DFT results

1. orthorhombic Cu3Ni (Pmmm, no. 47), (110) slab, d_slab = 8.3 Å: PET-MAD-S 1.6 (machine-learned potential) surface energy 1.75 J/m2
2. tetragonal germanium (P43212, no. 96), (001) slab, d_slab = 10.5 Å, hydrogen termination: DFT (PBEsol) ionization energy 5.05 eV
3. monoclinic ordered BiNbTe1.5Se2.5 (Pm, no. 6): SCAN calculated band gap 0.00 eV
4. B1 lead sulfide, neutral oxygen in an interstitial position (O_i), supercell size: 32 atoms, chemical potential limit: S-rich: DFT (PBEsol) defect formation energy -0.34 eV
5. 2H-SiC (P63mc), neutral C vacancy, 36-atom cell, C-rich: PET-OMat-S (machine-learned potential) defect formation energy 3.78 eV
6. rhombohedral TiPbTe3 (R3m, no. 160), 2D form, 2 monolayers: rev-vdW-DF2 density of states within about 0.2 eV of the Fermi level 0.565 states/eV per atom
7. YAgF4 (R-3m), (11-20) surface, 4.0 Å film: DFT (PBE) surface energy 0.23 J/m2
8. aluminum nitride, neutral aluminum vacancy (VAl) in a sheet, 32-atom supercell: DFT (PBE) (remark: doubtful) largest spin moment on one atom 0.576 μB